Ta₂NbSn₃Se₆ in P6̄2m / MACE-MPA-0 (machine-learned potential) / Voigt–Reuss–Hill shear modulus 22.54 GPa / VRH Young's modulus 60.14 GPa / highest Gamma-point phonon wavenumber of the calculated cell 276.1 cm⁻¹ / mixing energy relative to TaSnSe₂ and NbSnSe₂ in the P6̄m2 structure -1.448 meV atom⁻¹ / polycrystalline Poisson's ratio ν (Hill average) 0.334
TaVPt2 in P4/mmm / HSE / atomic volume 15 A^3/atom
yttrium orthoaluminate in P3m1, -3% (0001) biaxial strain / DD-r²SCANH / calculated direct band gap 6.459 eV
ordered PbS₀.₈Se₀.₂ in R3m / HSE / CBM effective mass 0.65 m₀